Simulation summary

Q: What does rev-vdW-DF2 give for monoclinic ordered Sn0.5Ge0.5O (P2_1)?
A: The mixing energy relative to SnO and GeO in the P213 structure is -7.158 meV/atom.